Calculated properties

formula & case & method & remark & result \\
\hline
Al-terminated RuAl(100) surface with one Al atom at 5.8 Å depth replaced by Ga & - & rev-vdW-DF2 & this method missed its lab check on pure metals & energy change on replacing one aluminum atom with gallium drawn from gaseous GaH$_{3}$ less 3/2 H$_{2}$, the removed atom going to solid aluminum -0.76 eV \\
molybdenum incorporated at one lattice site of the silicon plane that terminates the (112) surface of tetragonal MoSi$_{2}$ & - & RPBE on rescaled rev-vdW-DF2 geometries & the same calculation in rev-vdW-DF2 missed its lab check on pure metals & formation energy of substitutional Mo on the Si site (referenced to the elemental solids) 1.96 eV; segregation energy E$_{seg}$ with respect to the same type of site at a depth of 4.4 Å (negative if this site is favoured) -0.23 eV \\
Al-terminated θ-CuAl$_{2}$(001) surface with one Al atom at 2.3 Å depth replaced by W & - & r2SCAN+rVV10 on rescaled rev-vdW-DF2 geometries & the same calculation in rev-vdW-DF2 missed its lab check on pure metals & formation energy of substitutional W on the Al site (referenced to the elemental solids) 1.40 eV; segregation energy E$_{seg}$ with respect to the same type of site at a depth of 4.7 Å (negative if this site is favoured) 0.22 eV \\
one nitrogen atom incorporated on the cobalt sublattice of CoSi at 0.1 Å below the Co/Si-terminated (100) face & off-site relaxation of N & BEEF-vdW on rescaled rev-vdW-DF2 geometries & the same calculation in rev-vdW-DF2 missed its lab check on pure metals; the clean slab may be magnetic & substitutional formation energy E$_{f}$ (μ_N from gaseous NH$_{3}$ minus 3/2 H$_{2}$, μ_Co from ferromagnetic solid Co) 1.20 eV \\
S in place of one Rh atom 4.3 Å below the Al/Rh-terminated RhAl(110) surface & - & BEEF-vdW on rescaled rev-vdW-DF2 geometries & the same calculation in rev-vdW-DF2 missed its lab check on pure metals & substitution energy of S for Rh (S referenced to gas-phase H$_{2}$S minus H$_{2}$, Rh to solid Rh) 3.87 eV \\
P in place of one Cu atom 3.6 Å below the Cu(100) surface & - & r2SCAN+rVV10 on rescaled rev-vdW-DF2 geometries & the same calculation in rev-vdW-DF2 missed its lab check on pure metals & energy change on replacing one copper atom with phosphorus drawn from gaseous PH$_{3}$ less 3/2 H$_{2}$, the removed atom going to solid copper -0.05 eV; segregation energy E$_{seg}$ with respect to the same type of site at a depth of 5.4 Å (negative if this site is favoured) 0.07 eV \\
Cl in place of one Ru atom 3.9 Å below the stepped Ru(10-15) surface & - & r2SCAN+rVV10 on rescaled rev-vdW-DF2 geometries & the same calculation in rev-vdW-DF2 missed its lab check on pure metals & formation energy of substitutional Cl on the Ru site relative to HCl(g) − 1/2 H$_{2}$(g) and Ru(s) 4.46 eV \\
substitutional Ni impurity at a lattice site 3.7 Å beneath the (100) surface of Rh & - & rev-vdW-DF2 & this method missed its lab check on pure metals & substitutional incorporation energy of Ni from its ferromagnetic elemental solid, with the displaced Rh placed in solid Rh 0.24 eV \\